DFT results

r2SCAN+U+rVV10 run on NaCo2(SO3)2(OH)·H2O (#2) finished: shear modulus = 23.8 GPa, Young's modulus = 62.1 GPa, Poisson ratio = 0.30, density = 3.20 g/cm³, hydrostatic bulk modulus = 46.6 GPa, universal anisotropy index = 1.5
r2SCAN run on Ba9Zn4N (I4/m) finished: shear modulus = 7.4 GPa, Young's modulus = 19.4 GPa, Poisson ratio = 0.31, density = 4.59 g/cm³, hydrostatic bulk modulus = 17.0 GPa, universal anisotropy index = 2.3
r2SCAN run on AgCu2MnS4 (#121) finished: shear modulus = 14.7 GPa, Young's modulus = 41.4 GPa, Poisson ratio = 0.40, density = 4.58 g/cm³, hydrostatic bulk modulus = 71.5 GPa, universal anisotropy index = 0.85
r2SCAN run on HfIrGe (#62) finished: shear modulus = 95.8 GPa, Young's modulus = 250 GPa, Poisson ratio = 0.30, density = 14.9 g/cm³, hydrostatic bulk modulus = 210 GPa, universal anisotropy index = 0.07